First-principles data

formula  symmetry  theory  density of states within about 0.2 eV of the Fermi level [states/eV per atom]
HgPd₂Sb  Fm-3m  PBEsol  0.349